compound & space group & case & theory & net magnetization [μ_B/atom] \\
\hline
TiV & Cmmm & on the lattice of TiNb & PBEsol+SOC & 0.8 \\